Calculated properties

Q: What does LAK on r2SCAN geometries give for an O atom (bonded to 1 In, 1 Ga and 2 Zn; 3.44 Å from the defect) at an O vacancy (charge 0; the missing O was bonded to 3 In; nearest metals In at 1.7 Å, In at 1.8 Å, In at 2.1 Å, Zn at 3.1 Å and In at 3.2 Å) in amorphous InGaZnO4 (remark: such values missed their lab check; a learned potential made the glass)?
A: The quadrupole coupling C_Q of ¹⁷O is 2.60 MHz.